DFT results

We ran HSE06 hybrid DFT on TlScF6 (R-3) (at 15 GPa) and found that its volume per atom is 12 A^3/atom.

We ran SCAN0 on MgCd$_{2}$Zn$_{5}$S$_{8}$ (P3m1, No. 156) (cell parameters taken from MgCd$_{2}$Zn$_{5}$Se$_{8}$) and found that its calculated VBM–CBM gap is 3.3 eV.

We ran DFT (PBEsol) on LaGaSe$_{2}$ (P2$_{1}$, No. 4) (external pressure of 4 GPa) (remark: without LO-TO splitting) and found that its highest phonon wavenumber at q = 0 (without LO–TO splitting) is 233 cm^-1.

We ran MACE-MPA-0+D3(BJ) (machine-learned potential) on H$_{2}$HgNCl (Pmma, No. 51) (+1% strain along the [010] axis, no transverse cell relaxation) and found that its min. optical phonon freq. at Γ (imag. as negative) is 37.64 cm^-1.

When W$_{4}$NbC$_{5}$ (Amm2, No. 38) is calculated with WC, the density of states within about 0.2 eV of the Fermi energy is 0.343 states/eV per atom.

When TaRhAu2 (P4/mmm) is calculated with r2SCAN meta-GGA, the E$_{form}$ is 0.0 eV/atom.

We ran DD-r2SCANH on Li5GaO4 (P2/m) and found that its calculated VBM–CBM gap is 7.3 eV.

When La$_{2}$Sc$_{2}$Sn$_{2}$N (I4/mmm, No. 139) is calculated with DFT-LDA, the volume per atom is 23 A^3/atom.